Simulation summary

| compound | space group | system | functional | remark | result |
|---|---|---|---|---|---|
| PtSSe stacked AbC BaC on a PtSe2 layer, its Se side down and S side up (Se-Pt-S) | - | stacking order: bottom → top, anions: uppercase, in-plane lattices: strained to match | optB86b-vdW | not checked against measurements; sensitive to the choice of valence shells | relative energy ΔE (reference: AbC AcB stacking) -2.21 meV per unit cell; d_int (distance between the layers' facing atomic planes) 2.870 Å |
| MgZnO2 (Pmc21) with Ge on 3.12% of the Mg sites (6.6×10²⁰ cm⁻³) | - | ordered alloy, periodic array of neutral dopants, at the undoped r2SCAN lattice, no spin-orbit coupling | TASK on r2SCAN geometries | not checked against measurements | doping-induced shift of the lowest VBM-derived level -0.190 eV; spectral weight w of the lowest-lying state split from the VB edge 14 %; shift caused by doping in the second lowest of the levels split from the top of the valence band 0.008 eV; spectral weight of the second-lowest VBM-derived level 69 %; energy shift with doping of the third-lowest level split from the valence band edge 0.345 eV; third-lowest split VB-edge level spectral weight 8 % |
| sapphire (Al2O3) | - | Hf incorporated on the Al sublattice complexed with N incorporated on the O sublattice, charge +1, spin 1/2, about C1 symmetry, nucleus: O with 4 Al at 1.86 to 1.98 Å, 2.66 Å from the atom with the most spin | hybrid DFT (HSE06) | - | principal component of A(¹⁷O) with the smallest absolute value 0.04 MHz; ¹⁷O principal hyperfine coupling constant (middle by magnitude) 0.06 MHz; ¹⁷O principal hyperfine coupling constant (largest in magnitude) -10.7 MHz; core-polarisation term of the isotropic ¹⁷O HFCC 2.63 MHz |
| amorphous phase of In-Ga-Zn-O with 1:4:1 cation stoichiometry | - | O atom (bonded to 3 Ga and 1 Zn; 3.95 Å from the defect) at an O vacancy with one H 3.1 Å away (charge -1; as H on metal; the missing O was bonded to 3 Ga; the metals nearest to the vacant site are Ga at 1.6 Å, Ga at 2.3 Å, Ga at 2.6 Å, Ga at 3.0 Å and Zn at 3.2 Å) | LAK on r2SCAN geometries | such values missed their lab check; a learned potential made the glass; it may ionize in a larger cell; metals trap two of the electrons, and in HSE06 such forms are almost never as stable as charge +1; includes a lasting rearrangement of the glass | C_Q(¹⁷O) 2.04 MHz |
| (001) superlattice composed of the perovskites BaTiO3 and BaSnO3 | - | alternating 1 and 1 cation planes, zero stress | DFT-PBEsol | not checked against measurements | energy with respect to 0.5 BaTiO3 + 0.5 BaSnO3 in their perovskite phases 1.1 meV per formula unit |
| the aqueous cleavage of the Ge-O bond of Ge(GeH3)3-OGeH3 (a cluster model of germanium's native oxide) by HF | - | 3 further explicit waters, etchant at 1 mol/L, associative path | r2SCAN-D4/SMD//B3LYP-D4 | this method missed its lab check; the change with temperature is unreliable; rough, as its top isn't a saddle | base-10 logarithm of the per-bond Eyring rate in s⁻¹ at 80 °C and an etchant concentration of 1 mol L⁻¹ 0.1 |
| amorphous phase of In-Ga-Zn-O with 3:1:1 cation stoichiometry | - | O atom (bonded to 3 In and 1 Ga; 3.02 Å from the defect) at interstitial H (charge -1; as a hydroxyl; nearest metals Ga at 2.5 Å, In at 2.6 Å, In at 2.6 Å, Ga at 2.6 Å and In at 3.1 Å) | LAK on r2SCAN geometries | such values missed their lab check; a learned potential made the glass; metals trap two of the electrons, and in HSE06 such forms are almost never as stable as charge +1; the sign means little, as η is near 1 | C_Q(¹⁷O) -3.41 MHz |
| cubic Y2O3 | - | Y vacancy complexed with an interstitial H atom, charge -1, spin 1/2, on the Y site with 6 O at a mean 2.28 Å, about C1 symmetry, nucleus: Y with 6 O at 2.19 to 2.31 Å, 2.29 Å from the atom with the most spin | PBEsol on HSE06 geometries | this charge is never the stable one | net spin within the atom's Voronoi cell -0.011 electrons |
| tetragonal (P42/nmc) Hf0.5Zr0.5O2:Be with Be at a cation-site fraction of 3.12% and compensating V_O at an O-site fraction of 1.56% | - | -2% biaxial strain relative to the polar phase's (111) plane, lowest-energy orientation for this phase, one Zr16Hf15BeO63 SQS cell | DFT (LDA) | the same calculation in r2SCAN+rVV10 missed its lab check; the tetragonal cell is distorted, and is tetragonal only on average | film energy relative to the polar orthorhombic phase (Pca2_1) film -10.7 meV per formula unit |
| the product complex of the gas-phase ligand exchange Rh(hfac)(CO)2 + SiH3N(CH3)2 → Rh(N(CH3)2)(CO)2 + SiH3OC(CF3)(CHC(CF3)(O)) | - | singlet; hfac: hexafluoroacetylacetonate | ωB97M-V//ωB97X-D3(BJ) | not checked against measurements | enthalpy minus the summed enthalpies of the isolated reactants, all at 298 K -25.5 kJ mol⁻¹ |
| vacant As site close to the coherent, pseudomorphic In0.5Ga0.5As/InP(001) interface | - | at a depth of 9.6 Å in the In0.5Ga0.5As from interface 2, with 2 Ga + 2 In as nearest neighbors | hybrid DFT (HSE06) | one site in one model | net spin magnetic moment in charge state +1 0.00 μB; shortest In···In separation across the vacancy, charge state +1 3.05 Å |
| interstitial O near the interface of SiO2 on Si(110) | - | 1.7 Å into the Si from interface 1, bonded to 2 Si at charge 0, bonded to 2 Si at charge -2, Fermi level at the VBM of Si, against O2 molecules | HISS | one site in one model; its rebonding leaves an atom further out short of a bond; its depth differs with its charge; not checked against measurements | defect formation energy in charge state -1 0.90 eV; defect formation energy in charge state -2 2.20 eV |
| Cu(CH3) adsorbed on the Al/Cu-terminated (001) surface of η2-CuAl, indexed with b < c < a | - | - | rev-vdW-DF2 | - | shortest Cu–Al bond length between adsorbate and surface 2.47 Å; minimum Cu-Cu bond length between adsorbate and surface 2.49 Å; shortest C–Al bond length between adsorbate and surface 2.14 Å; d_Cu–C of the adsorbed species 2.10 Å; longest C-H bond length in the adsorbate 1.12 Å |
| reaction Sc(N(CH3)2)3* → Sc(N(CH3)2)2* + N(CH3)2* on Al/Sc-terminated Al3Sc(111) precovered with 5.4 C2H5 per nm² | - | 2.03 nm² of surface per periodic cell | rev-vdW-DF2 | this method missed its lab check on clean surfaces' barriers; the layer rearranges into a higher form than its reference, and a lower one may exist; it binds differently on the clean surface | transition-state energy relative to that on the clean surface, both referenced to the gas phase 3.01 eV |
| amorphous In-Ga-Zn oxide (In:Ga:Zn = 1:1:4) | - | Zn atom (bonded to 4 O at 1.91 to 2.09 Å), defect-free, quenched sample 5 | r2SCAN with semicore states | such values missed their lab check; a learned potential made the glass | C_Q(⁶⁷Zn) 48.1 MHz |
| tetragonal Nb4N3 | I4/mmm, tetragonal | Cd incorporated on the N sublattice, lowest-energy inequivalent site, rich limits bounded by the elemental phases or spontaneous vacancy formation, competing compounds not considered | optB86b-vdW on r2SCAN geometries | not checked against measurements | solution energy of Cd under Nb-rich conditions, relative to bulk Cd 6.81 eV; solution energy of Cd under N-rich conditions, relative to bulk Cd 9.49 eV |
| α-cristobalite SiO2(101) with 2.4 OSiMe3 and 2.4 OH per nm² | - | one impact of a neutral 25 eV Ar atom, incident along the normal, on a line that passes 1.79 Å from H 0.4 Å above the top and 1.19 Å from H 0.1 Å below the top, slab at 0 K, depths below the host's highest atom, negative above it | r2SCAN molecular dynamics | the total energy wasn't well conserved; one trajectory, not a mean | lattice kinetic energy of the slab at time 1.2 fs 0.00 eV; lattice kinetic energy of the slab at time 7.1 fs 0.00 eV; lattice kinetic energy of the slab at time 13 fs 0.01 eV; lattice kinetic energy of the slab at time 19 fs 0.22 eV; lattice kinetic energy of the slab at time 25.1 fs 1.10 eV; lattice kinetic energy of the slab at time 31.5 fs 2.01 eV |
| gaseous PtOBr2 | - | name: dibromooxoplatinum | binary-encounter-Bethe (BEB) theory on G0W0 levels//ωB97X-D3(BJ) | not checked against measurements; a ground state's spin is unsure | Maxwellian-averaged ionization rate coefficient at an electron temperature of 2 eV 4.2e-16 m³/s; Maxwellian-averaged ionization rate coefficient at an electron temperature of 3 eV 3.5e-15 m³/s; Maxwellian-averaged ionization rate coefficient at an electron temperature of 5 eV 2.3e-14 m³/s; Maxwellian-averaged ionization rate coefficient at an electron temperature of 10 eV 1.1e-13 m³/s |
| gaseous WF5(OiPr) | - | name: pentafluoro(isopropoxo)tungsten | G0W0@ωB97X-D3(BJ)//ωB97X-D3(BJ) | not checked against measurements | binding energy of occupied level 7 counted down from the HOMO, degenerate levels counted once 14.8 eV; binding energy of occupied level 8 counted down from the HOMO, degenerate levels counted once 15.2 eV; binding energy of occupied level 9 counted down from the HOMO, degenerate levels counted once 15.6 eV; binding energy of occupied level 10 counted down from the HOMO, degenerate levels counted once 16.1 eV; binding energy of occupied level 11 counted down from the HOMO, degenerate levels counted once 16.2 eV; binding energy of occupied level 12 counted down from the HOMO, degenerate levels counted once 16.7 eV |
| TS2 for the aqueous H2O2 oxidation of the Si-Si bond in the Si(SiH3)(OH)2-SiH3 silicon cluster | - | 2 further explicit waters, etchant at 1 mol/L, multistep oxidation; at this point: H transfer | ωB97M-V/SMD//B3LYP-D4 | - | Wiberg bond index of the Si–Si bond to the leaving group 0.88; intrinsic atomic orbital partial charge on the central silicon atom 1.10 e; IAO atomic charge on the departing Si atom 0.31 e |
| ZrO2(001) (monoclinic, hydroxylated, bridging OH at 7.5 nm⁻²) | - | C atom (in C4H10Al; bonded to 3 H and C; one of 2 alike) of the adsorbed product of the step O-H* + AlEt3 → O-AlEt2* + C2H6, adsorption density 0.93 nm⁻² | r2SCAN ΔSCF on r2SCAN+rVV10 geometries | its lab check passed, but had no case like this; the product may have lower forms | EB(C 1s) (adsorbate-free surface E_vac = 0, calibrated to one experimental line) 289.18 eV |
| W replacing Ga near the interface of an amorphous SiO2 layer on amorphous InGaZnO4 | - | 0.3 Å into the a-InGaZnO4 from interface 1 | HISS | one site in one model; the glass itself may hold the carrier | E(+2/+1) − EV, with EV of amorphous InGaZnO4 2.78 eV |
| O vacancy near the amorphous SiO2/β-Ga2O3(-201) interface | - | 1.0 Å into the β-Ga2O3 from interface 1, at a site bonded to 3 Ga + 1 Si, Fermi level at the VBM of β-Ga2O3, against O2 molecules | DFT (r2SCAN) | one site in one model; not converged with the cell's size; not checked against measurements | defect formation energy in charge state +2 0.65 eV |
| excess Mo atom in non-crystalline Y2O3 | - | total cell charge +4, mean over cells of the lowest-energy site | DFT (r2SCAN) | a learned potential made the glass | net Bader charge of Mo 2.15 e; total magnetisation 2 μB |
| reaction Al(C2H5)(Cp)* → Al(Cp)* + C2H5* on Al/Co-terminated CoAl(110) | - | - | harmonic transition-state theory on optB88-vdW//rev-vdW-DF2 | the same calculation in rev-vdW-DF2 missed its lab check on barriers; an adsorbate's ring lies on the surface, and has nearly left its metal | decadic logarithm of the forward rate coefficient in s⁻¹ at 200 °C 0.2; decadic logarithm of the forward rate coefficient in s⁻¹ at 300 °C 2.2; decadic logarithm of the forward rate coefficient in s⁻¹ at 400 °C 3.6 |
| amorphous Si3N4 with 4.3 NH2 and 4.3 NH per nm² | - | etch step (*N)3Si(NH2) + HF(g) + HF(g) → (*N)2SiF(NH2) + *NH + HF(g) (HF breaking the Si-N back bond, with a second HF as the proton's relay), initial d(Si–N) = 1.73, 1.73, 1.79, 1.79 Å at one Si site, 1.16 nm² supercell | HSE06-D3(BJ)//r2SCAN+rVV10 | not checked against measurements; a proton is already shared or passed in the adsorbed state; one patch of a glass that a learned potential made; one site of one small amorphous model; the surface is metastable, as it has a lower form | pre-reaction coadsorption energy of both molecules, negative when bound -1.75 eV |
| parallel GaSe homobilayer undergoing a sliding-induced stacking transition from AbbA BccB to AbbA CaaC | - | compressive normal stress of 8 GPa across the layers, letters run bottom to top, capital letters denote anions | r2SCAN+rVV10 | not checked against measurements | Frenkel-Kontorova shear soliton energy 1.611 eV/nm; line energy of a tensile domain wall in the Frenkel-Kontorova model 2.616 eV/nm; domain wall (DW) width (tensile type, Frenkel-Kontorova estimate) 3.08 nm |
| wurtzite AlN alloyed with Sr and Ge at 8.33% and 8.33% of the cation sites, respectively | - | zero stress, one Al40Sr4Ge4N48 SQS supercell, coherent switching path through the planar layered-hexagonal structure | r2SCAN+rVV10 | this method missed its lab check; real films switch at far lower fields | forward intrinsic coercive field (maximum-slope estimate from the switching path) 37.6 MV/cm; ideal coercive field from the steepest point of the switching energy profile, backward 37.5 MV/cm |
| H-terminated Ge(110) (one H per surface Ge atom) | - | etch step (*Ge)(*GeH)GeF2 + H2O(g) → (*GeH)GeF2(OH) + *GeH (H2O breaking the Ge-Ge back bond; once the site has reacted with 1 HF), computational cell spanning 1.36 nm² in the surface plane | r2SCAN+rVV10 | the saddle covers only part of the step | zero-point vibrational energy (ZPVE) correction to the barrier height from the adsorbed state 0.01 eV; ZPE(TS) − ZPE(separated reactants) 0.07 eV |
| (110) facet of MgF2 | - | ligand transfer F* + Ga(NMe2)3 → NMe2* + GaF(NMe2)2, which hands NMe2 to a top Mg atom (originally bonded to 5 F), simulation cell with a 1.58 nm² cross-section parallel to the surface | r2SCAN+rVV10 | - | length of the newly formed N-Mg bond in the product 2.15 Å |
| cubic RhAl | Pm-3m, cubic | vacancy-assisted vanadium migration, Al-substitutional, in a pair with V_Al, rich limits at Δμi = 0 or zero vacancy formation energy, whichever is reached first, without other compounds | RPBE on r2SCAN geometries | the same calculation in r2SCAN missed its lab check; diffusion in real samples may be far faster | Ea for diffusion, equilibrium cv, Rh-rich 2.54 eV; Ea for diffusion, equilibrium cv, Al-rich 4.13 eV |
| hydroxylated monoclinic HfO2(-111) surface (2.3 terminal OH/nm², 2.3 bridging OH/nm²) | - | surface Hf atom (bonded to 6 O, and to N of the adsorbate; 1.8 Å below the adsorbate-free surface's top heavy atom) beside intact adsorbed SiH3(NMe2), adsorption density 0.76 nm⁻² | r2SCAN ΔSCF on r2SCAN+rVV10 geometries | its lab check passed, but had no case like this; less sure for a transition metal in a compound | Hf 4f7/2 binding energy shift relative to the substrate peak 0.10 eV; Hf 4f7/2 CLS in the initial-state approximation, relative to the substrate peak 0.07 eV; final-state contribution to the Hf 4f7/2 core-level shift relative to the substrate peak 0.03 eV |